Q: What does PBEsol give for Cr5V3C4O4 (Cm) (remark: doubtful: the cells may be in different spin or electronic states, so their differences needn't come from the stated change)?
A: The electronic DOS in a window of about ±0.4 eV centered on the Fermi energy is 0.731 states/eV per atom, the spin polarization near the Fermi level is -7.41 %, the maximum local spin moment is 1.762 μ_B and the ΔE_mix vs. P63/mmc V2CO and P63/mmc Cr2CO is -23.34 meV/atom.

Q: What does HSE06 give for a Ge-on-In substitution (next to 1 As and 3 P) in Ga4In2PAs5 (P3m1) (site fraction 1/8)?
A: The calculated largest energy gap near the Fermi level is 0.370 eV and the calculated electronic gap between occupied and empty levels is 0.000 eV.

Task: estimate the PBEsol result for the (11-20) surface of corundum-type Ti2O3 (R-3c) (10.1 Å film).
Answer: surface energy γ 1.44 J/m²

Q: What does HSE06 give for a neutral Pt vacancy (next to 2 Pd, 8 Pt and 2 V) in VPt6Pd (P4/mmm) (32-atom cell)?
A: The electronic DOS in a window of about ±0.4 eV centered on the Fermi energy is 0.646 states/eV per atom.

Task: estimate the MS0 result for SnCe3La3Mg (P-4m2).
Answer: net magnetic moment μ 0.64 μB per atom

Q: What does HSE06 give for a (010)-oriented Cd3Se2Te surface (Fdd2) (6.6-Å-thick slab)?
A: The ionization potential is 6.06 eV.

Task: estimate the N12 result for a Mn-on-Ti substitution (next to 2 Ge, 2 Mo, 3 Si and 4 Ti) in Mo5Ti5Ge3Si3 (Cm) (site fraction 1/10) (remark: doubtful: it includes the strain energy of another functional's geometry).
Answer: substitutional energy 1.55 eV

Task: estimate the PBEsol result for a (010)-oriented In3AgAu2YCa2 surface (Amm2) (20.3-Å-thick slab) (remark: doubtful).
Answer: electronic DOS in a window of about ±0.2 eV centered on the Fermi energy 0.591 states/eV per atom

Task: estimate the PET-OMat-S (machine-learned potential) result for a (010)-oriented BiRhSr surface (P21/m) (6.8-Å-thick slab).
Answer: surface energy γ 0.74 J/m²

Task: estimate the HSE06 result for a Pt-on-Ir substitution in IrNbTa2 (P42/mmc) (site fraction 1/8).
Answer: electronic DOS in a window of about ±0.4 eV centered on the Fermi energy 0.458 states/eV per atom

Q: What does PBEsol give for Ga2AgLa2 (P4/mbm)?
A: The electronic DOS in a window of about ±0.2 eV centered on the Fermi energy is 0.932 states/eV per atom.

Task: estimate the r2SCAN result for NiCu3IrTa (R3m).
Answer: volume 12.4 Å^3/atom